Computed values

Calculations on O out-diffusion at the Ni/Si-terminated NiSi(010) surface (cell axes with b < a < c, weakest-bound atom of 5.2 O/nm² adsorbed (3 per cell), the other adatoms kept on the surface, from the most stable site 2.15–4.3 Å below the surface to the most stable site within the top 2.15 Å) with RPBE on rescaled rev-vdW-DF2 geometries (remark: not checked against measurements; metastable, as a structure with a displaced host atom lies lower; a whole plane shifted sideways, so it may depend on the slab's size; the saddle leads to a state with a displaced host atom; not the effective barrier, as the route passes a lower minimum that would trap the atom) yield an E_TS − E_IS without zero-point energy of 0.47 eV.

With RPBE on rescaled rev-vdW-DF2 geometries, we obtain for O out-diffusion at the Cu(100) surface (weakest-bound of 3 O adatoms per supercell (5.1 atoms/nm²), from its preferred site 2.15 to 4.3 Å below the surface to its preferred subsurface site in the top 2.15 Å, others still adsorbed) (remark: not checked against measurements; not the effective barrier, as the route passes a lower minimum that would trap the atom) an E_TS − E_IS without zero-point energy of 0.26 eV.

Calculations on outward diffusion of P at the stepped Rh(211) surface (1.4 P atoms/nm², from its most stable site 2.15 to 4.3 Å deep to that on the surface) with BEEF-vdW on rescaled rev-vdW-DF2 geometries (remark: not checked against measurements; a host atom moved far off its site; metastable, as a structure with a displaced host atom lies lower; a lower route may have been missed; not the effective barrier, as the route passes a lower minimum that would trap the atom) yield an E_TS − E_IS without zero-point energy of 0.52 eV.